Calculated properties

At the r2SCAN meta-GGA level, tetragonal ZnCr5S8 [I-4m2] shows a slope of E_g versus pressure of 18.5 meV/GPa, a calculated band gap volume deformation potential of -1.69 eV, a calculated a_V (lowest direct gap) of -1.55 eV, a relative change in magnetic moment per unit volumetric strain, (dM/M)/(dV/V) of 0.32 and a bulk modulus of elasticity of 91.4 GPa.
According to r2SCAN meta-GGA, monoclinic LiSmP4O12 [C2/c] has an electron effective mass m* along a direction tilted 16° from the reciprocal axis a* of 0.53 m0, a m_e* along b of 0.54 m0 and an electron effective mass at 16° from the c axis of 0.58 m0.
At the r2SCAN meta-GGA level, tetragonal VPd3Cu2 [P4/mmm] shows an electric field gradient V_zz at V of 2.90 ×10²¹ V/m², an EFG asymmetry parameter η at the V site of 0.30, a magnitude of C_Q(V) of 3.65 MHz, a highest V NQR frequency of 0.775 MHz, an electric field gradient V_zz at Cu of -0.61 ×10²¹ V/m² and an EFG asymmetry parameter η at the Cu site of 0.80.
At the HSE06 hybrid DFT level, tetragonal Rb2CuPdF6 [I4/mmm] shows a calculated energy gap of 3.22 eV.
According to r2SCAN meta-GGA, hexagonal SrY5In3 [P63/mcm] has a formation energy per atom of -0.45 eV atom⁻¹.
At the r2SCAN+rVV10 level, orthorhombic CsBaAsS4 [Pnma] shows a slope of E_g versus pressure of -88.4 meV/GPa, a calculated band gap volume deformation potential of 2.14 eV, a calculated a_V (lowest direct gap) of 2.16 eV and a bulk modulus of elasticity of 24.2 GPa.
At the r2SCAN meta-GGA level, monoclinic YMgAg4 [C2/m] shows a formation energy per atom of -0.19 eV atom⁻¹.
According to HSE06 hybrid DFT, Re2SCl12 [P21/m] has a calculated smallest direct band-gap energy E_g,dir of 2.61 eV.
According to r2SCAN meta-GGA, BaRh2AsP [Cmcm] has a d_NN(Rh–P) of 2.31 Å, a d_NN(Rh–As) of 2.48 Å and a d_NN(Ba–As) of 3.31 Å.
At the r2SCAN meta-GGA level, BaRuIn3 [Pm-3m] (remark: metallic, and in good metals electrons carry most of the heat) shows a Pugh ratio (K/G) of 2.00, a P-wave velocity V_P of 3.98 km s⁻¹, a transverse sound velocity of 2.18 km s⁻¹, a Debye-averaged speed of sound of 2.43 km s⁻¹, a Debye temperature θ_D of 239 K and a theoretical minimum κ_L of 0.50 W/mK.
At the r2SCAN meta-GGA level, V4Mn3Ga [Pmmm] shows a number of 3d electrons per vanadium atom in filled states of 3.9, a centroid of the occupied V 3d PDOS (E_F = 0) of -1.80 eV, a number of 3d electrons per manganese atom in filled states of 5.8, a centroid of the occupied Mn 3d PDOS (E_F = 0) of -2.44 eV, a number of 4s electrons per gallium atom in filled states of 1.2 and a centroid of the occupied Ga 4s PDOS (E_F = 0) of -7.18 eV.
According to r2SCAN meta-GGA, Hf4MoC3N2 [R-3m] has a hyperbolic window width of 0.00 eV and an average imaginary part of the interband relative permittivity (800–2500 nm) of 36.
At the r2SCAN meta-GGA level, tetragonal Th2Al [I4/mcm] shows a DOS at E_F with SOC of 0.92 per eV per atom.
According to r2SCAN meta-GGA, TaCoAu2 [P4mm] has a mean atomic volume of 16.0 Å^3/atom.
According to r2SCAN meta-GGA, MnPdAuZn [I-4m2] has a number of 3d electrons per zinc atom in filled states of 10 and a centroid of the occupied Zn 3d PDOS (E_F = 0) of -7.71 eV.
According to r2SCAN meta-GGA, orthorhombic ScOsB2 [Pnma] has a DOS at E_F with SOC of 0.28 per eV per atom and a cohesion energy calculated with SO coupling of 6.78 eV atom⁻¹.